Computed values

DFT-PBEsol run on Fe5Sb4 (I4/m, tetragonal), neutral Sb vacancy (VSb), 27-atom supercell finished: density of electronic states g(E) within roughly 0.4 eV on either side of the Fermi level = 0.910 states/eV per atom, spin polarization around the Fermi energy = -27.60 %, total spin moment per cell = 26.88 Bohr magnetons, largest single-site spin moment (m_max) = 2.215 Bohr magnetons
OFR2 run on 1T-PtSe2, neutral interstitial N (N_i), 27-atom supercell finished: density of electronic states g(E) within roughly 0.4 eV on either side of the Fermi level = 0.227 states/eV per atom